DFT results

Calculations on Ba$_2$TiNbO$_6$ (P4/mmm) with GGA-PBE (remark: doubtful: it includes the strain energy of another functional's geometry) yield a formation energy of -2.97 eV/atom. With r²SCAN, we obtain for a (110)-oriented HfZr$_2$N$_3$ surface (I4/mmm) (4.5 Å slab) a density of states within about 0.2 eV of the Fermi level of 0.446 states/eV per atom. With PET-MAD-S 1.6 (machine-learned potential), we obtain for a (11$\bar{2}$0)-oriented AgHF$_2$ surface (R$\bar{3}$m) (5.6 Å slab) a surface energy of 0.28 J/m2. With PBE+rVV10L, we obtain for the Ta$_{\mathrm{Zr}}$ defect in Zr$_2$TiN$_3$ (P$\bar{3}$m1) (1/8 substitution) (remark: doubtful: it includes the strain energy of another functional's geometry) a substitution energy of 1.58 eV. With DFT-LDA, we obtain for the v$_{\mathrm{O}}^{0}$ defect (next to 2 Ir) in Ba$_2$IrO$_4$ (I4/mmm) (supercell size: 35 atoms) a density of states within about 0.4 eV of the Fermi level of 0.494 states/eV per atom. With r²SCAN, we obtain for ZrTi2 (P6/mmm) a density of states within about 0.4 eV of the Fermi level of 0.973 states/eV per atom. Calculations on C54 TiSi2 (Fddd) with optB88-vdW yield a density of states within about 0.4 eV of the Fermi level of 0.364 states/eV per atom. With MEAM (force field), we obtain for a (100)-oriented MnFeCo surface (I4mm) (4.2 Å slab) a surface energy of 2.10 J/m2.